Computed values

r2SCAN+rVV10 gives Cs3Ac3PuS8 [R-3m] an effective density of valence states at 300 K of 4.4e+19 per cm³, a distance to the next valence band of its spin of 0.02 eV and a distance to the valence top of the other spin of 0.47 eV. r2SCAN+U predicts that V6O7F5 [P1] has an effective density of valence states at 300 K of 2.1e+20 per cm³, a distance to the next valence band of its spin of 0.13 eV and a distance to the valence top of the other spin of 2.51 eV. r2SCAN gives PaNpVO6 [P-31c] an effective density of valence states at 300 K of 1.5e+20 per cm³, a distance to the next valence band of its spin of 0.00 eV and a distance to the valence top of the other spin of 2.03 eV. r2SCAN gives CrAsS [Pca2_1, #29] an effective density of valence states at 300 K of 7e+19 per cm³, a distance to the next valence band of its spin of 0.02 eV and a distance to the valence top of the other spin of 0.10 eV. r2SCAN+rVV10 predicts that (NH4)2NbCl6 [Fm-3m, #225] has an effective density of valence states at 300 K of 5.4e+20 per cm³, a distance to the next valence band of its spin of 2.39 eV and a distance to the valence top of the other spin of 2.41 eV. r2SCAN gives KCrSe2 [R-3m, #166] an effective density of valence states at 300 K of 7.7e+19 per cm³, a distance to the next valence band of its spin of 0.00 eV and a distance to the valence top of the other spin of 0.12 eV. r2SCAN+rVV10 gives Li2YNpCl8 [P2/m] an effective density of valence states at 300 K of 4.3e+20 per cm³, a distance to the next valence band of its spin of 0.15 eV and a distance to the valence top of the other spin of 2.46 eV. r2SCAN+U predicts that CaUSi2O7 [C2] has an effective density of valence states at 300 K of 1.5e+21 per cm³, a distance to the next valence band of its spin of 0.00 eV and a distance to the valence top of the other spin of 2.22 eV.